Compound & Space group & Functional & Remark & Formation energy from the elements [eV atom⁻¹] & experiment \\
\hline
AlInPd$_{2}$Ba & P4/nmm, no. 129 & mBEEF & doubtful: it includes the strain energy of another functional's geometry & -0.77 & - \\
BaPdIn & C2/m & PBEsol & - & -0.60 & - \\
RuIrO$_{4}$ & P2$_{1}$/c, no. 14 & PBEsol & - & -0.96 & - \\
SnAu$_{3}$ & Cmcm, no. 63 & AM05 & doubtful: it includes the strain energy of another functional's geometry & -0.02 & - \\
rhombohedral Al$_{8}$Mn$_{5}$ & - & WC & doubtful: it includes the strain energy of another functional's geometry & -0.13 & formation enthalpy = -40.8 kcal/mol, or -0.136 eV/atom (298 K) \\
Au$_{3}$NiAs$_{8}$ & R-3, no. 148 & LDA & doubtful: it includes the strain energy of another functional's geometry & -0.09 & - \\
AlGa$_{4}$In & C2/m, no. 12 & PET-OMat-S (machine-learned potential) & - & 0.05 & - \\
Pd$_{2}$SrSb & Pnma, no. 62 & MS-PBEl & doubtful: it includes the strain energy of another functional's geometry & -0.81 & - \\
FeKCl$_{4}$ & P2$_{1}$/c, no. 14 & LDA & doubtful: it includes the strain energy of another functional's geometry & -1.37 & - \\
Ni$_{2}$TbP$_{2}$ & I4/mmm, no. 139 & r2SCAN & doubtful: it includes the strain energy of another functional's geometry & -1.07 & - \\
IrZr$_{2}$P & P2$_{1}$/m, no. 11 & PET-OMat-S (machine-learned potential) & - & -1.09 & - \\
Rh$_{3}$Ti$_{2}$ & I4/mmm, no. 139 & rMS-RPBEl & doubtful: it includes the strain energy of another functional's geometry & -0.73 & - \\